[optB86b-vdW] monoclinic BiSb₃Se₄Te₂ [Cm, no. 8]: electron band mass = 0.43 m_e